DFT results

[r²SCAN+rVV10] LaAsP in P21/c: volume = 24 Å³ per atom
[r²SCAN+rVV10] ordered Mg0.4Zn0.6Se0.2S0.8 in Cm: elastic shear modulus = 27 GPa, Young's modulus E = 71 GPa
[r²SCAN+U] MnSn(PO4)2 in P21/m: compression modulus = 44 GPa
[r2SCAN] WMo2O6 in P21/c, (011) surface: specific surface energy = 1.7 J m-2
[r2SCAN] Zr5Al3C in P63/mcm: volume = 19 Å³ per atom
[r²SCAN+rVV10] Li3CuS2(121) slab in Ibam: specific surface energy = 0.5 J m-2
[r2SCAN] Y2B3 in Cmcm: magnetic moment = 0.0 μB per atom
[r²SCAN+rVV10] DyTiO3Cl in C2/m: compression modulus = 108 GPa
[r²SCAN+rVV10] SiTe2(101) slab in I-42d: VBM depth below vacuum = 5.4 eV
[r²SCAN with the coupling to phonons] Zr4N5 in C2/m: r2SCAN electronic specific heat coefficient γ, including any spin-orbit correction = 8.17 mJ/(mol K²)
[r2SCAN] Hf2Ti2C3 in C2/m: ρ(300 K) for 8 nm × 8 nm wire from r2SCAN = 24.1 μΩ cm
[r2SCAN] Cu2BeGeSe4 in I-4, (112) surface (remark: may be polar): specific surface energy = 0.5 J m-2
[r²SCAN+rVV10] HgAsP in R3m: mass per unit volume = 6.85 g/cm³, E_hull (compound itself excluded from the hull) = 63 meV atom⁻¹, cohesion energy = 2.39 eV per atom
[r²SCAN+U] GdWO4Br in P-1: elastic shear modulus = 20 GPa, Young's modulus E = 53 GPa
[r2SCAN] BaAu3Cd2(100) slab in Cmcm: specific surface energy = 0.7 J m-2
[r2SCAN] LaNiCuSn2 in P4/nmm: formation energy from the elements = -0.6 eV per atom
[r2SCAN] NiFeS4 in P21/c: compression modulus = 116 GPa
[MPB, on r²SCAN+rVV10 with the gap of HSE06] ordered MoSe0.5S1.5 in P21/m (remark: the shortest wavelength that was tried): minimum wavelength for anomalous GVD in a waveguide = 1005 nm
[r2SCAN] YOs2SiC in Cmcm: mass per unit volume = 11.16 g/cm³, E_hull (compound itself excluded from the hull) = -27 meV atom⁻¹, cohesion energy = 7.12 eV per atom, DOS at the Fermi level = 0.41 per eV per atom
[r2SCAN] ErMn2Si2(116) slab in I4/mmm: specific surface energy = 1.8 J m-2
[r2SCAN] zinc-blende CaS: TD-DFT optical penetration depth δ_p at λ = 30.4 nm = 32.6 nm, TD-DFT optical penetration depth δ_p at λ = 58.4 nm = 37.9 nm, 30.4 nm reflectivity calculated with time-dependent DFT = 1.04 %, 58.4 nm reflectivity calculated with time-dependent DFT = 1 %
[r2SCAN] A15 Ti3Hg(111) slab: specific surface energy = 2.0 J m-2
[r²SCAN+rVV10] Ag5Te4 in I4/m: mass per unit volume = 8.14 g/cm³, E_hull (compound itself excluded from the hull) = 60 meV atom⁻¹, cohesion energy = 2.88 eV per atom, DOS at the Fermi level = 0.42 per eV per atom
[r2SCAN] CaHf2P3 in P-3m1: compression modulus = 106 GPa
[r2SCAN] Sc4Co3Al16 in P4/mmm: magnetic moment = 0.0 μB per atom
[HSE06] NaGdPd2F8 in I422: theoretical energy band gap = 3.4 eV
[r2SCAN] CaIrO3 in Pnma: width of the transparency window above the lowest plasmon = 0.00 eV, hyperbolic bandwidth = 0.00 eV, chroma C* = 10, CIELAB L* = 62, a* (+ red, − green) = -6, color coordinate b* = -7
[r²SCAN+rVV10] 1T-ZrTe2: elastic shear modulus = 21 GPa, Young's modulus E = 49 GPa
[r²SCAN+rVV10] ordered Mg0.2Zn0.8Se(310) slab in I-4: specific surface energy = 0.7 J m-2
[G0W0@r²SCAN, with spin-orbit coupling where it matters, at 300 K] BeAl2SiN4 in I-42m: G0W0 hole density-of-states effective mass = 6.83 mₑ
[r²SCAN+rVV10] HfBi2 in Pnnm: mass per unit volume = 12.48 g/cm³, E_hull (compound itself excluded from the hull) = 13 meV atom⁻¹, cohesion energy = 4.12 eV per atom, DOS at the Fermi level = 0.22 per eV per atom
[r2SCAN] Cs2GeI2Cl4 in I4/mmm: magnetic moment = 0.0 μB per atom